First-principles data

According to HSE06+D3(BJ), Al1 S3 Se1 Ta1 (space group No. 12) (remark: doubtful: it includes the strain energy of another functional's geometry) has an energy of mixing ΔE_mix (reference states: AlTaS4 and AlTaSe4, both in space group P2/m) of 0.612 meV per atom.